RuCuZn2 intermetallic (space group C2/m), neutral Va_Ru, simulation box of 36 atoms / r2SCAN meta-GGA / DOS within ~0.4 eV of EF 0.469 states/eV per atom
BaPtBiO6 (barium platinum bismuth oxide) (space group P312), neutral Cu_i, simulation box of 27 atoms / DFT (PBEsol) / DOS within ~0.4 eV of EF 0.355 states/eV per atom
IrNi7GeSi7 (space group Pm), Mn_Ni (site 3 of 7), Mn doping level: 14.3% / DFT-LDA / DOS within ~0.4 eV of EF 0.334 states/eV per atom
Hf2N (hafnium nitride) (space group Pnnm), neutral N_i, simulation box of 24 atoms / HSE12s / DOS within ~0.4 eV of EF 0.318 states/eV per atom
Ca6Cu14MgZn2Ag (space group R3m) / r²SCAN+rVV10 / DOS within ~0.4 eV of EF 0.448 states/eV per atom
ZrCo5 intermetallic (space group F-43m), neutral Va_Zr, simulation box of 24 atoms / DFT-LDA / DOS within ~0.4 eV of EF 1.479 states/eV per atom / spin polarisation in the vicinity of the Fermi level -66.27 % / total magnetic moment per cell 29.16 μ_B / highest spin moment of any atom 1.792 μ_B
RhPd4 (space group R-3m), neutral N interstitial, 35-atom cell / DFT (PBEsol) / DOS within ~0.4 eV of EF 1.593 states/eV per atom
Zr2TaNb3N6 (space group Pm), O substituting for N (next to 3 Nb and 3 Zr), 1 in 12 / HSE06 hybrid DFT / DOS within ~0.4 eV of EF 0.255 states/eV per atom
La6Cu3Zn10In2Ga9 (space group P1), intermediate pair / DFT-LDA (remark: doubtful: the average over energy may be far from the value at the Fermi level itself, and can even change the other way) / DOS within ~0.4 eV of EF 0.379 states/eV per atom
TaNbC2 (tantalum niobium carbide) (space group R3m), O_C (site 2 of 8), O doping level: 4.17% / MS-PBEl / DOS within ~0.4 eV of EF 0.321 states/eV per atom
Sr4In2N (space group I41/amd), Ca substituting for Sr (13-fold site), 1 in 16 / DFT (PBEsol) / DOS within ~0.4 eV of EF 0.467 states/eV per atom
TaFe intermetallic (space group Pm-3m) / TM / DOS within ~0.4 eV of EF 0.762 states/eV per atom / spin polarisation in the vicinity of the Fermi level 62.18 % / highest spin moment of any atom 1.219 μ_B